formula  space group  system  method  remark  result
Ba3Al2Sn2  Immm  r2SCAN structure, axes a < b < c  DFT-r2SCAN  -  Sharvin conductance per unit area through the (111) plane 0.185 ×10¹⁵ S/m²
ZrIrSi (zirconium iridium silicide)  Pnma  r2SCAN-optimized geometry with lattice parameters b < a < c  DFT-HSE06  -  Sharvin conductance per unit area through the (001) plane 0.425 ×10¹⁵ S/m²; Sharvin conductance per unit area through the (100) plane 0.321 ×10¹⁵ S/m²; Sharvin conductance per unit area through the (010) plane 0.407 ×10¹⁵ S/m²; Sharvin conductance per unit area through the (110) plane 0.371 ×10¹⁵ S/m²; Sharvin conductance per unit area through the (101) plane 0.395 ×10¹⁵ S/m²; Sharvin conductance per unit area through the (011) plane 0.422 ×10¹⁵ S/m²
LaIrAs (lanthanum iridium arsenide)  I4_1md  after r2SCAN structural relaxation  DFT-HSE06  -  Sharvin conductance per unit area through the (001) plane 0.247 ×10¹⁵ S/m²; Sharvin conductance per unit area through the (100) plane 0.323 ×10¹⁵ S/m²; Sharvin conductance per unit area through the (110) plane 0.389 ×10¹⁵ S/m²; Sharvin conductance per unit area through the (101) plane 0.333 ×10¹⁵ S/m²; Sharvin conductance per unit area through the (111) plane 0.390 ×10¹⁵ S/m²
RhIn3 intermetallic  P4_2/mnm  after r2SCAN structural relaxation  DFT-r2SCAN  -  Sharvin conductance per unit area through the (001) plane 0.214 ×10¹⁵ S/m²; Sharvin conductance per unit area through the (100) plane 0.173 ×10¹⁵ S/m²; Sharvin conductance per unit area through the (110) plane 0.162 ×10¹⁵ S/m²; Sharvin conductance per unit area through the (101) plane 0.187 ×10¹⁵ S/m²; Sharvin conductance per unit area through the (111) plane 0.182 ×10¹⁵ S/m²
rock-salt titanium carbide  -  -  RPBE  not checked against measurements  Sharvin conductance per unit area through the (001) plane 0.302 ×10¹⁵ S/m²; Sharvin conductance per unit area through the (110) plane 0.318 ×10¹⁵ S/m²; Sharvin conductance per unit area through the (111) plane 0.330 ×10¹⁵ S/m²; ballistic conductance per area, mean over all planes 0.320 ×10¹⁵ S/m²
BaPtAs2 (barium platinum arsenide)  Cmcm  crystal structure from r2SCAN, cell edges c, a, b in order of increasing length  DFT-HSE06  -  Sharvin conductance per unit area through the (111) plane 0.395 ×10¹⁵ S/m²
Zr3NiO (zirconium nickel oxide)  Cmcm  r2SCAN-optimized geometry with lattice parameters a < c < b  r2SCAN with spin–orbit coupling  -  Sharvin conductance per unit area through the (111) plane 0.539 ×10¹⁵ S/m²
TaNi2Te2  Pnma  r2SCAN structure, axes b < a < c  DFT-PBEsol  without dispersion, so weakly bound layers or chains may lie too far apart  Sharvin conductance per unit area through the (111) plane 0.406 ×10¹⁵ S/m²